When the band of the antisymmetric C-H stretch of CH3 bonded to C (2 modes per cell) at the reacting site before the step O-Hf(NEtMe)(OH)2* + H2O → O-Hf(OH)3* + HNEtMe (earlier: Hf(NEtMe)4 binds at O-H and loses NEtMe as HNEtMe, then H2O replaces the grafted group's NEtMe with OH, releasing HNEtMe (twice)) on OH-terminated α-cristobalite SiO₂(101) with 4.9 single Si-OH groups per nm² (cell covering 1.6 square nanometres) is calculated with rev-vdW-DF2 (remark: such values missed their lab check in r2SCAN+rVV10), the harmonic wavenumber (intensity-weighted mean) is 3012 cm-1.

When the reaction O-H* + WF6 → O-WF5* + HF (first ligand exchange) on Si₀.₅Ge₀.₅(100), with OH on each dimer's Si and H on its Ge, on alternate sides of the row (cell cross-section 1.22 nm² parallel to the surface) is calculated with r²SCAN+rVV10 (remark: this method missed its lab check on barriers; one random arrangement of the alloy), the activation barrier (from the adsorbed state) is 0.64 eV, the transition-state energy (relative to the separated reactants) is 0.02 eV, the reverse barrier (from the adsorbed products) is 1.11 eV and the overall barrier (largest rise from any state to a later one, desorption included) is 0.64 eV.

We ran HSE06 on a vacancy of Hf next to interstitial H in monoclinic HfO2 [P21/c] (net spin 1 μB at charge 0 and 0 μB at charge -1) and found that its mass-weighted displacement ΔQ between the charge states (0/-1) is 3.48 amu^½ Å and its largest displacement of an atom between the charge states (0/-1) is 0.15 Å.

We ran a mean-field microkinetic model on rev-vdW-DF2 (worse than guessing on published processes) on thermal ALD of Cu on Cu(111) from Cu(dmap)2, then O2, then H2 (doses: 10 Pa for 2 s then 100 Pa for 10 s then 100 Pa for 10 s, with 5 s purges, dmap: 1-dimethylamino-2-propoxide) (remark: this model missed its lab check; deposition by the precursor itself is probably false at low temperatures; the precursor already loosens a ligand as it lands; the model has no sink for the precursor's carbon, so any that stays limits growth; saturation is unsure, as dense layers rebuild the surface; unlimited, CVD-like growth from an endless supply of gas) and found that its net Cu growth per cycle (200 °C) is 14000 atoms/nm², its net Cu growth per cycle (300 °C) is 130000 atoms/nm² and its net Cu growth per cycle (400 °C) is 120000 atoms/nm².

We ran RPBE on r²SCAN+rVV10 geometries on a shorted capacitor of polar (Pca21) ZrO2 (001) between IrAl(110) electrodes (8 cation planes thick, CsCl-type IrAl strained to fit the film, abrupt single-domain model, polarization counted from cubic fluorite) (remark: not checked against measurements) and found that its out-of-plane electric field in the film (negative if it opposes the polarization) is 2.2 MV/cm.

We ran r²SCAN+rVV10 + harmonic transition-state theory on rescaled r²SCAN geometries and vibrations on B migration by the interstitial mechanism in Ti2AlN [P63/mmc] (in the slowest direction, along [001]) (remark: not checked against measurements) and found that its log10 of the diffusivity in m²/s (100 °C) is -75.0, its log10 of the diffusivity in m²/s (400 °C) is -44.0, its log10 of the diffusivity in m²/s (800 °C) is -29.7, its activation energy of diffusion (Arrhenius slope at 400 °C) is 5.14 eV and its log10 of the diffusion prefactor D0 in m²/s (400 °C) is -5.5.

When an In atom (with a share of the trapped electrons; neighbours O at 2.07, 2.15, 2.26, 2.33 and 2.37 Å; nearest metal In at 2.89 Å; 4.11 Å from the defect) at interstitial H (charge -1; as a hydroxyl; nearest metals In at 2.5 Å, In at 2.5 Å, In at 2.6 Å, In at 2.9 Å and In at 2.9 Å) in indium zinc oxide (amorphous, 5 In per 1 Zn) is calculated with r2SCAN (remark: a learned potential made the glass; the structure isn't a minimum in HSE06; it may ionize in a larger cell; metals trap two of the electrons, and in HSE06 such forms are almost never as stable as charge +1; includes a lasting rearrangement of the glass), the gain of s electrons in the atom's sphere (relative to the same atom without the defect) is 0.08.

When the band of the bend of NH bonded to two Si (mixed with the antisymmetric Si-N stretch of NH bonded to two Si; 4 modes per cell) on amorphous Si₂N₂O surface carrying 1.7 × 10¹⁴ NH₂, 3.4 × 10¹⁴ OH and 3.4 × 10¹⁴ NH per cm² (cell covering 1.2 square nanometres) is calculated with r²SCAN+rVV10 (remark: one small patch, and a learned potential made the glass), the share of the named motion in the band is 79 %.

We ran LAK on r²SCAN geometries on a Zn atom (bonded to 4 O; 3.59 Å from the defect) at an O vacancy (charge +2; the missing O was bonded to 3 In and 1 Ga; nearest metals In at 2.2 Å, In at 2.3 Å, In at 2.5 Å, Ga at 2.6 Å and Ga at 3.1 Å) in amorphous In-Ga-Zn-O (In:Ga:Zn = 2:1:3) (remark: such values missed their lab check; a learned potential made the glass; the sign means little, as η is near 1) and found that its quadrupole coupling C_Q of ⁶⁷Zn is 16.7 MHz.

When the reaction WCp2* + H* → W(Cp)* + CpH* on W(110) is calculated with harmonic transition-state theory on r²SCAN+rVV10//rev-vdW-DF2 (remark: the same calculation in rev-vdW-DF2 missed its lab check on barriers; an adsorbate's ring lies on the surface, and has nearly left its metal; the saddle is only one stage's, and another may be higher; DFT didn't follow the whole path), the log10 of the forward rate constant in s⁻¹ (200 °C, per site at unit coverages) is -12.2, the log10 of the forward rate constant in s⁻¹ (300 °C, per site at unit coverages) is -7.9 and the log10 of the forward rate constant in s⁻¹ (400 °C, per site at unit coverages) is -4.8.

When Si–H bond oxidation in SiH(OH)₂-H by aqueous H₂O₂ (one-step oxidation pathway at c_etchant = 1 M, model with 3 additional explicit H₂O) is calculated with ωB97M-V/SMD//B3LYP-D4 (remark: this method missed its lab check), the electronic energy of the reactant complex relative to the separated reactants is -39.5 kJ/mol, the electronic energy of the transition state relative to the separated reactants (Si-O forms, H-O forms, Si-H breaks and O-O breaks) is 68.6 kJ/mol and the electronic energy of the product complex relative to the separated reactants is -497.4 kJ/mol.

When interstitial O near the a-Al₂O₃/a-In₃GaZn₂O₈ interface (interface 1, 2.2 Å into a-Al₂O₃, bonds to 1 Al + 1 In + 1 O (q = +2) and to 2 Al + 1 In (q = -2)) is calculated with HISS (remark: one site in one model; the defect moves or rebonds away from this site; not converged with the cell's size; its depth differs with its charge; the same calculation in HSE06 missed its lab check), the effective correlation energy U (charge -1) is 0.24 eV.

We ran harmonic transition-state theory on r²SCAN+rVV10//rev-vdW-DF2 on N₂H₄* dissociating to NH₂NH* + H* on Ru(0001) at 1.9 chd/nm² (1.59 nm² cell, chd: 1,3-cyclohexadiene) (remark: the same calculation in rev-vdW-DF2 missed its lab check on clean surfaces' barriers) and found that its log10 of the forward rate constant in s⁻¹ (200 °C) is 7.4, its log10 of the forward rate constant in s⁻¹ (300 °C) is 8.5, its log10 of the forward rate constant in s⁻¹ (400 °C) is 9.2 and its log10 of the backward rate constant in s⁻¹ (300 °C, per site at unit coverages) is -1.5.

We ran r²SCAN+rVV10//rev-vdW-DF2 on the reaction Ni(CH3N(CH3)CH2CHN(CH3)CH3)Cl2* → NiCl2* + CH3N(CH3)CH2CHN(CH3)CH3* on Al-terminated NiAl(100) (remark: the same calculation in rev-vdW-DF2 missed its lab check; the saddle has no imaginary mode on a rigid slab; an earlier saddle may be higher) and found that its activation barrier from the adsorbed reactant is 0.29 eV.

We ran BEEF-vdW on rev-vdW-DF2 geometries on an ordered monolayer of the carboxylic acid C9H18O2 (R-COOH → RCOO* + ½ H2, R = octyl) on bare tetragonal W2N(001), of the β-Mo2N type (3.64 molecules per nm², 2 per cell) (remark: not checked against measurements) and found that its work function of the uncoated surface is 4.18 eV.

We ran optB86b-vdW on r²SCAN geometries on vacancy-mediated migration of Cd in ScAl [Pm-3m] (occupying the Sc lattice site, associated with a missing Sc atom) (remark: not checked against measurements) and found that its solute-vacancy binding energy (positive if they attract) is 0.09 eV.

We ran HSE06 on an O atom (bonded to 2 Hf at 1.89 to 2.01 Å with an angle of 116°; 2.7 Å from the defect's centre; 0.3 Å into the monoclinic HfO2 from the interface) at interstitial H (charge -1; 0.4 Å into the monoclinic HfO2 from the interface) in a stack of m-HfO₂(001) on a-SiO₂ (remark: one small model of the interface) and found that its intrinsic-atomic-orbital (IAO) charge of O (ground state) is -0.69 e.

We ran HSE06 on r²SCAN geometries on an O atom (bonded to 1 In and 2 Ga at 1.83 to 2.17 Å) (the higher in coupling of 2 such) in amorphous In-Ga-Zn oxide (In:Ga:Zn = 1:2:1) (defect-free, quenched sample 5) (remark: such values missed their lab check; a learned potential made the glass) and found that its quadrupole coupling C_Q of ¹⁷O is 5.77 MHz.

When a substitutional O impurity at the N site (ON) in h-boron nitride (M_tot = 0 μ_B at q = +1, M_tot = 1 μ_B at q = 0) is calculated with r2SCAN (remark: this method missed its lab check), the transition level above valence band (+1/0) is 4.16 eV and the transition level below conduction band (+1/0) is 0.63 eV. In the lab, BN (h-BN, P63/mmc) shows a defect level below the conduction band of 0.6 eV (for O, donor, O on N site). In the lab, BN (hexagonal, P63/mmc) shows a defect level below the conduction band of 0.56 eV (for O, donor, O on N site, temperature-dependent resistivity).

When the reaction O-Ta(NtBu)(NEt2)2* + H2O → O-Ta(NtBu)(NEt2)(OH)* + HNEt2 (co-reactant's ligand exchange; following O-H* + Ta(NtBu)(NEt2)3 → O-Ta(NtBu)(NEt2)2* + HNEt2; the grafted Ta is bonded to one O and two OH of the surface) on hydroxylated α-Al₂O₃(0001) (15.3 bridging OH nm⁻²) (calculated in a cell of 1.37 square nanometers) is calculated with r²SCAN+rVV10 (remark: includes a rearrangement of the surface), the zero-point correction to the adsorption energy before reaction is 0.10 eV.

When the Sn-N pair (SnGe–NGe) in diamond-cubic germanium (M_tot = 0 μ_B at q = +1, M_tot = 1 μ_B at q = 0) is calculated with r²SCAN + one-dimensional multiphonon theory with HSE06 coupling (remark: depends on the cell's size; from an extrapolated curve; other routes probably dominate; such values missed their lab check badly, and real capture can be far faster), the direct multiphonon capture cross-section at 300 K (electron capture at charge +1) is 2.6e-24 cm².

We ran r2SCAN on a Ga atom (bonded to 4 O; 3.78 Å from the defect) at interstitial H (charge -1; as a hydroxyl; nearest metals Ga at 2.4 Å, Ga at 2.5 Å, Ga at 2.5 Å, Ga at 2.7 Å and Ga at 2.8 Å) in indium gallium oxide (amorphous, 1 In per 5 Ga) (remark: such values missed their lab check; a learned potential made the glass; metals trap two of the electrons, and in HSE06 such forms are almost never as stable as charge +1) and found that its quadrupole coupling C_Q of ⁷¹Ga is 25.7 MHz and its field-gradient asymmetry η is 0.41.

We ran r2SCAN on Ru on Zn's site in wurtzite ZnO [P63mc] (net spin 0 μB at charge +2 and 1 μB at charge +1, in a metastable form at charge +1) (remark: a lower electronic state was found; such values missed their lab check) and found that its relaxation energy (charge +2, from the geometry of charge +1) is 0.94 eV, its Huang Rhys factor (charge +2, from the geometry of charge +1) is 28, its effective phonon energy (charge +2, along the +2/+1 configuration coordinate) is 30 meV and its effective phonon energy (charge +1, along the +2/+1 configuration coordinate) is 28 meV.

When CH3 adsorbed on Mo(110) precovered with 2.3 acac per nm² (1.75 nm² cell, acac: acetylacetonate) is calculated with optB88-vdW//rev-vdW-DF2 (remark: the same calculation in rev-vdW-DF2 missed its lab check on clean surfaces; the layer has a lower arrangement that the search missed; the clean surface's cell may differ in width), the change in adsorption energy from the clean surface (positive if weaker) is 0.08 eV.

We ran LDA on r²SCAN+rVV10 geometries on the V(110)/wz-Al₀.₇₅Sc₀.₂₅N(0001)/V(110) heterostructure under short-circuit conditions (film of 8 cation monolayers, minority cations ordered in zigzag chains, bcc V strained in-plane to the film, single-domain) (remark: the same calculation in r2SCAN+rVV10 missed its lab check; the electrode is strained by up to 5.3%; an interface reacted; includes any change in the interface's bonding) and found that its change in the electron barrier on polarization switching (pointing away from the electrode minus toward it) is -0.50 eV.

When the vacancy-F pair (VSi–FC) in 4H-silicon carbide (4H polytype, -3 charge state, Si site with 4 C neighbors at 1.88–1.89 Å and C site with 4 Si neighbors at 1.88–1.90 Å) is calculated with r2SCAN (remark: such values missed their lab check; the frozen core may make Si's shifts 10 to 20% too large), the initial-state Si 2p binding-energy shift from the perfect crystal (one atom 3.1 Å from the defect's centre, the higher in value of 2 sorts there) is -1.50 eV, the initial-state Si 2p binding-energy shift from the perfect crystal (one atom 3.5 Å from the defect's centre) is -1.57 eV, the initial-state Si 2p binding-energy shift from the perfect crystal (mean over 2 atoms 3.6 Å from the defect's centre) is -1.54 eV and the initial-state Si 2p binding-energy shift from the perfect crystal (one atom 3.8 Å from the defect's centre) is -1.45 eV.

We ran r2SCAN on Y on Zr's site next to a vacancy of O in HfZrO4 [Pc] (on the O site with 1 Hf + 2 Zr neighbours at a mean 2.11 Å, net spin 0 μB at charge +1 and 1 μB at charge 0) (remark: the host also self-traps holes; such energies were too low in their lab check) and found that its vertical emission energy if radiative (hole capture at charge 0) is 1.97 eV and its vertical photoionization energy (hole release from charge +1) is 4.17 eV.

When rock salt GaN with P on 2.08% of the anion sites (fully relaxed Ga₄₈PN₄₇ supercell) is calculated with r²SCAN+rVV10, the mean Bader charge of Ga is 1.75 e, the mean Bader charge of N is -1.76 e and the mean Bader charge of P is -1.18 e.

We ran r²SCAN-D4//ωB97X-D3(BJ) on the protonolysis reaction TiCl₃F(g) + HF(g) → TiCl₂F₂(g) + HCl(g) (remark: the same calculation in ωB97M-V missed its lab check on activation energies) and found that its activation enthalpy at 298 K (from separated reactants, singlet path) is 10.4 kJ/mol.

We ran HSE06 on r²SCAN geometries on an O atom (of a hydroxyl; neighbours Ga at 1.89 Å (which has 5 O), Ga at 1.90 Å (4 O); H at 1.002 Å; 1.0 Å from the defect) at interstitial H (charge -1; as a hydroxyl; nearest metals Ga at 2.3 Å, Ga at 2.4 Å, Ga at 2.6 Å, Ga at 2.7 Å and Ga at 2.8 Å) in amorphous In-Ga-Zn-O (In:Ga:Zn = 1:4:1) (remark: such values missed their lab check; a learned potential made the glass; metals trap two of the electrons, and in HSE06 such forms are almost never as stable as charge +1; includes a lasting rearrangement of the glass) and found that its quadrupole coupling C_Q of ¹⁷O is 5.91 MHz and its field-gradient asymmetry η is 0.43.

When AlH₂Cl* → AlH₂* + Cl* over the clean Al-terminated D023-ZrAl₃(110) surface is calculated with rev-vdW-DF2 (remark: this method missed its lab check), the activation barrier from the adsorbed reactant is 0.31 eV and the energy of the transition state relative to the gas-phase reactant is -1.84 eV.

We ran r2SCAN on Sb interstitial migration in Ta₄N₅ [I4/m] and found that its Bader charge of Sb (in the lowest state) is 2.05 e, its magnetic moment of Sb (in the lowest state) is 0 μB, its relaxation volume (in the lowest state) is 13.4 Å³ and its shortest Sb-N distance (in the lowest state) is 2.04 Å.